Calculated properties

monoclinic MnGeSi2N5 (Cm) by DFT-r2SCAN → atomic volume 11.6 A^3/atom
rhombohedral Tl(OH)3 (R-3) by r2SCAN+rVV10 → E_form -1.00 eV atom⁻¹; vs experiment: Tl(OH)3 (phase not stated): formation enthalpy -0.7595 eV/atom (298 K)
(01-11)-oriented trigonal CsRb2I2 surface (P-3m1) by r2SCAN+rVV10 → work function 1.89 eV
monoclinic AgAu6Zn2Al (P21) by DFT-HSE06 → calculated energy band gap 0.00 eV